Simulation summary

## Ca4Ru4B3C in I4mm
SCAN results
remark: doubtful: it includes the strain energy of another functional's geometry
mixing energy relative to CaRuB and CaRuC in the P4/nmm structure: -6.111 meV per atom